Simulation summary

Q: What does PBEsol on HSE06 geometries give for a nearest-neighbor C_O–Lu_Hf pair in baddeleyite-type hafnium oxide (charge +2, spin 1/2, on the O site with 3 Hf at a mean 2.08 Å, about C1 symmetry, nucleus: Hf with 6 O at 2.06 to 2.22 Å and 1 C at 2.30 Å, 2.3 Å from the atom with the most spin) (remark: the isotropic part lacks core polarization)?
A: The isotropic ¹⁷⁷Hf hyperfine coupling a is 32.1 MHz and the axial ¹⁷⁷Hf hyperfine coupling b (A∥ = a + 2b) is 11.1 MHz.

Task: estimate the hybrid DFT (HSE06) result for a nearest-neighbor Ga_Hf–N_O pair in HZO (HfZrO4) [Pc, No. 7] (polar orthorhombic phase, Hf and Zr in alternate (001) planes, charge +3, spin 1/2, on the O site with 1 Hf and 2 Zr at a mean 2.11 Å, about C1 symmetry, nucleus: Hf with 7 O at 2.09 to 2.27 Å, 2.98 Å from the atom with the most spin) (remark: the isotropic part lacks core polarization).
Answer: isotropic ¹⁷⁷Hf hyperfine coupling a 20.0 MHz and axial ¹⁷⁷Hf hyperfine coupling b (A∥ = a + 2b) 1.82 MHz

Q: What does PBEsol on HSE06 geometries give for a nearest-neighbor Si_Hf–Si_Hf pair in tetragonal hafnium silicate (HfSiO4) [I41/amd, No. 141] (charge +1, spin 1/2, about C1 symmetry, nucleus: Hf with 8 O at 2.07 to 2.30 Å, 4.23 Å from the atom with the most spin) (remark: the isotropic part lacks core polarization)?
A: The isotropic ¹⁷⁷Hf hyperfine coupling a is -1.43 MHz and the axial ¹⁷⁷Hf hyperfine coupling b (A∥ = a + 2b) is 0.14 MHz.